First-principles data

| compound | method | remark | activation barrier of the forward step, referenced to the local minimum just before the saddle point [eV] | reverse barrier height measured from the first local minimum past the saddle point [eV] |
|---|---|---|---|---|
| dissociation of adsorbed SiCl2N(CH3)2 to adsorbed N(CH3)2 and SiCl2 on CoSi2(110) | non-spin-polarized r2SCAN+rVV10//rev-vdW-DF2 in VASP | the same calculation in rev-vdW-DF2 missed its lab check; these minima needn't be the lowest | 0.352 | 0.832 |